Calculated properties

## trigonal stannic oxide (SnO2) in #154, (0001) slab, 10.6 Å film
PBE results
average nearest-neighbour interatomic distance: 1.953 angstrom
vertical distance between the film's topmost and bottommost nuclei: 8.152 angstrom
shortest interatomic distance: 1.928 angstrom

## gamma-InSe in R3m, sheet, 3 layers
PBE+D3(BJ) results
average nearest-neighbour interatomic distance: 2.659 angstrom
geometric thickness (center to center of the outermost atoms): 21.96 angstrom
avg. interlayer spacing: 8.295 angstrom

## tetragonal LaSbTe in #129, (100) slab, 6.5 Å film
PBEsol results
average nearest-neighbour interatomic distance: 3.110 angstrom
vertical distance between the film's topmost and bottommost nuclei: 4.402 angstrom
shortest interatomic distance: 3.048 angstrom

## monoclinic CHf2N3V2 in #12, (010) slab, 4.6 Å film
PBEsol results
average nearest-neighbour interatomic distance: 2.026 angstrom
vertical distance between the film's topmost and bottommost nuclei: 3.211 angstrom
shortest interatomic distance: 1.912 angstrom

## AgCuO2 in C2/m, (010) surface, 7.1 Å film
PBE results
average nearest-neighbour interatomic distance: 1.939 angstrom
vertical distance between the film's topmost and bottommost nuclei: 5.503 angstrom
shortest interatomic distance: 1.839 angstrom

## SnGeTe2 in Cm, (010) surface, 6.4 Å film
PBEsol results
average nearest-neighbour interatomic distance: 2.753 angstrom
vertical distance between the film's topmost and bottommost nuclei: 4.273 angstrom
shortest interatomic distance: 2.567 angstrom

## rhombohedral Al7Cu in #166, (11-20) slab, 5.7 Å film
PBE results
average nearest-neighbour interatomic distance: 2.674 angstrom
vertical distance between the film's topmost and bottommost nuclei: 4.297 angstrom
shortest interatomic distance: 2.474 angstrom

## tetragonal CoFe2Pd in #123, (110) slab, 5.7 Å film
PBEsol results
average nearest-neighbour interatomic distance: 2.429 angstrom
vertical distance between the film's topmost and bottommost nuclei: 3.868 angstrom
shortest interatomic distance: 2.337 angstrom

## Hf3NbC4 in R-3m, (11-20) surface, 8.1 Å film
PBE results
average nearest-neighbour interatomic distance: 2.206 angstrom
vertical distance between the film's topmost and bottommost nuclei: 6.468 angstrom
shortest interatomic distance: 2.091 angstrom

## monoclinic GeO4Sn in #14, (010) slab, 9.3 Å film
PBEsol results
average nearest-neighbour interatomic distance: 1.899 angstrom
vertical distance between the film's topmost and bottommost nuclei: 8.989 angstrom
shortest interatomic distance: 1.825 angstrom

## GeSiO4 in Cmmm, (100) surface, 9.1 Å film
r2SCAN results
average nearest-neighbour interatomic distance: 1.766 angstrom
vertical distance between the film's topmost and bottommost nuclei: 8.556 angstrom
shortest interatomic distance: 1.687 angstrom

## PdNiSi in P-62m, (10-10) surface, 21.3 Å film
PBE results
average nearest-neighbour interatomic distance: 2.365 angstrom
vertical distance between the film's topmost and bottommost nuclei: 19.94 angstrom
shortest interatomic distance: 2.281 angstrom